{"compound": "calcium nitride hydride", "space_group": "R-3m", "system": "neutral vacancy on the H sublattice, 28-atom simulation cell", "method": "r2SCAN meta-GGA", "M_tot per cell [Bohr magnetons]": 1, "largest atomic spin magnetic moment [Bohr magnetons]": 0.019}
{"compound": "TaIrSi", "space_group": "Pnma", "method": "HSE12s", "DOS within ~0.4 eV of EF [states/eV per atom]": 0.182}
{"compound": "SnB2O3F2", "space_group": "P31m", "system": "free-standing 2D crystal, 1-layer", "method": "rVV10", "cleavage energy Ecl [J m-2]": 1.2}
{"compound": "ScHfRhCo (110) surface", "space_group": "F-43m", "system": "t_film = 4.5 Å", "method": "optB86b-vdW", "vacuum work function [eV]": 3.9}
{"compound": "HfZr3N", "space_group": "Pm-3m", "system": "neutral vacancy on the Hf sublattice, relative to the pure elements, supercell of 40 atoms", "method": "PET-OMAD-S (machine-learned potential)", "energy of formation [eV]": 1.8}
{"compound": "Cu2CoGeS4", "space_group": "I-42m", "system": "Ag substituting for Cu, 1 in 8", "method": "r2SCAN meta-GGA", "remark": "not the ground state", "unit-cell parameter a [Å]": 5.268, "lattice constant c [Å]": 10.66, "mean dopant-site bond length (CN = 4) [Å]": 2.463, "atomic volume change ΔΩ/Ω0 [%]": 1.903}
{"compound": "Chevrel-phase SrMo6Se8", "method": "r2SCAN meta-GGA", "unit-cell parameter a [Å]": 9.655, "lattice constant c [Å]": 12.14, "expt.": "a = 9.51, c = 12.07 Å (rhombohedral, hexagonal axes)"}
{"compound": "Ni2PdSn4", "space_group": "C2/m", "method": "r²SCAN+rVV10", "volume per atom [Å³/atom]": 19}